{"formula": "monoclinic HfO2", "sg": "P21/c", "case": "S at the O position complexed with the O vacancy (S_O–V_O), charge -1, spin 1/2, on the O site with 3 Hf at a mean 2.08 Å and the O site with 3 Hf at a mean 2.08 Å, about C1 symmetry, nucleus: Hf with 5 O at 2.12 to 2.37 Å and 1 S at 2.37 Å, with the most spin", "xc": "PBEsol on HSE06 geometries", "remark": "this charge is never the stable one", "spin-up minus spin-down electron count in the atom's Voronoi cell [electrons]": 0.326}
{"formula": "4H-SiC", "sg": "P63mc", "case": "O on C's site next to Si on C's site, 4H polytype, charge +1, spin 1/2, on the hexagonal site of C and the quasi-cubic site of C, about Cs symmetry, nucleus: C with 4 Si at 1.88 to 1.89 Å, 4.64 Å from the atom with the most spin", "xc": "r2SCAN on HSE06 geometries", "remark": "this charge is never the stable one", "spin-up minus spin-down electron count in the atom's Voronoi cell [electrons]": 0.016}